Computed values

gamma-tristrontium tungstate by r2SCAN => energy spacing of the two uppermost valence bands 0.00 eV
C13H10N2O8 (space group P-1) by r2SCAN+rVV10 => energy spacing of the two uppermost valence bands 0.00 eV
PbMgCdCl6 (space group P-31c) by r2SCAN+rVV10 => energy spacing of the two uppermost valence bands 0.35 eV
KNaNbOF5 (space group P4/nmm) by r2SCAN => energy spacing of the two uppermost valence bands 0.00 eV
AgBiF4 (space group P4/mmm) by r2SCAN => energy spacing of the two uppermost valence bands 0.00 eV
Ag2PbCl4 (space group C2/m) by r2SCAN+rVV10 => energy spacing of the two uppermost valence bands 0.18 eV
C4H12I5N (space group C2/c) by r2SCAN+rVV10 => energy spacing of the two uppermost valence bands 0.00 eV
PbHfF6 (space group Cmme) by r2SCAN => energy spacing of the two uppermost valence bands 0.46 eV
ScIn3F6 (space group Fmmm) by r2SCAN => energy spacing of the two uppermost valence bands 0.00 eV
skippenite (Bi2TeSe2) (space group R-3m) by r2SCAN+rVV10 => energy spacing of the two uppermost valence bands 0.41 eV
Pd2PoO4 (space group I4_1/a) by r2SCAN => energy spacing of the two uppermost valence bands 0.00 eV
Ba2Zn(BO3)2 (space group R-3m) by r2SCAN => energy spacing of the two uppermost valence bands 0.20 eV